Computed values

| crystal | symmetry | theory | result |
|---|---|---|---|
| tetragonal MgMnRu2 | P4/mmm | DFT-r2SCAN | resistivity × MFP, worst axis 27.5 ×10⁻¹⁶ Ω m² |
| orthorhombic Mn3Ir | Pmmn | DFT-r2SCAN | R at λ = 450 nm 52 %; R at λ = 550 nm 52 %; R at λ = 633 nm 53 %; R at λ = 650 nm 54 % |
| trigonal RbTlMn2Br8 | P-3 | r2SCAN+U+rVV10 | electric field gradient Vzz at Mn -2.53 ×10²¹ V/m²; asymmetry parameter η of the Mn EFG tensor 0.00; modulus of the manganese nuclear quadrupole coupling e²Qq/h 20.2 MHz; highest zero-field quadrupole resonance frequency of the Mn nuclei 6.06 MHz |
| tetragonal Pu5Os3 | I4/mcm | DFT-r2SCAN | resistivity × MFP, worst axis 24.0 ×10⁻¹⁶ Ω m²; degree of spin polarization of the current -56 % |
| orthorhombic Hf2TiRh5 | Pbam | DFT-r2SCAN | Hf 5d orbital occupancy per atom 2.9; Hf 5d-band center vs. EF (occupied states) -3.14 eV; Ti 3d orbital occupancy per atom 2.6; Ti 3d-band center vs. EF (occupied states) -2.74 eV; Rh 4d orbital occupancy per atom 8.3; Rh 4d-band center vs. EF (occupied states) -2.84 eV |
| orthorhombic MgHf5Rh6 | Immm | DFT-r2SCAN | Hf 5d orbital occupancy per atom 2.9; Hf 5d-band center vs. EF (occupied states) -3.35 eV; Rh 4d orbital occupancy per atom 8.3; Rh 4d-band center vs. EF (occupied states) -3.32 eV |
| orthorhombic YAg | Pnma | DFT-r2SCAN | bare Drude plasma energy 2.98 eV; minimum unscreened plasma energy over polarizations 2.40 eV; lowest plasmon energy 11.22 eV; plasmonic quality factor −ε1/ε2 at 633 nm 0.61; solar absorptance αs (opaque) 40 %; VLT (10 nm film) 41 % |
| Hf3CrNi12 | P4/mmm | DFT-r2SCAN | D(EF) with spin-orbit interaction 0.48 per eV per atom; cohesive energy per atom with spin-orbit coupling (SOC) 5.11 eV/atom |
| triclinic BaCrSn2F8 | P-1 | r2SCAN+U+rVV10 | single-crystal elastic constant C45 -4.8 GPa; single-crystal elastic constant C46 -5.7 GPa; single-crystal elastic constant C56 3.4 GPa |
| orthorhombic Ca2Ag5Ga5 | Pmmm | DFT-r2SCAN | Ag 4d orbital occupancy per atom 9.8; Ag 4d-band center vs. EF (occupied states) -5.44 eV; Ga 4s orbital occupancy per atom 1.2; Ga 4s-band center vs. EF (occupied states) -6.66 eV; Ga 4p orbital occupancy per atom 2.6; Ga 4p-band center vs. EF (occupied states) -3.22 eV |
| orthorhombic Zr3Zn3Ga | Imm2 | DFT-r2SCAN | electric field gradient Vzz at Ga 6.38 ×10²¹ V/m²; asymmetry parameter η of the Ga EFG tensor 0.06; modulus of the gallium nuclear quadrupole coupling e²Qq/h 26.4 MHz; highest zero-field quadrupole resonance frequency of the Ga nuclei 13.2 MHz |
| bixbyite Ho2O3 | - | DFT-r2SCAN | single-crystal elastic constant C11 237 GPa; single-crystal elastic constant C12 121 GPa; single-crystal elastic constant C44 79.1 GPa |
| orthorhombic Sr2LaGa4 | Immm | DFT-r2SCAN | distance between nearest gallium atoms 2.47 Å; nearest-neighbour Sr–Ga distance 3.28 Å; nearest-neighbour La–Ga distance 3.39 Å |
| LaInSn6 | P4/mmm | DFT-r2SCAN | hyperbolic window width 0.00 eV; mean imaginary part of the interband dielectric function from 800 to 2500 nm 82 |
| rhombohedral Ag2Zr3OF12 | R-3m | DFT-r2SCAN | G 37.2 GPa; E 97.0 GPa; Poisson's ratio 0.30; ρ 5.34 g/cm^3; bulk modulus −V(∂P/∂V) 73.6 GPa; universal anisotropy factor AU 1.1 |
| rhombohedral BiCm3Sn4O14 | R-3m | DFT-r2SCAN | in-plane (ab) electron effective mass 0.54 m_0; effective electron mass in the c direction 0.38 m_0 |